DFT results

Formula	Case	Method	Shortest Y-N distance (center to ligand) [Å]	Longest Y-N distance (center to ligand) [Å]	Smallest N-Y-N angle [degrees]	Largest N-Y-N angle [degrees]
gaseous Y(iPr-fmd)2⁺	singlet, cation of: bis(N,N'-diisopropylformamidinato)yttrium	ωB97X-D3(BJ)	2.238	2.243	62	139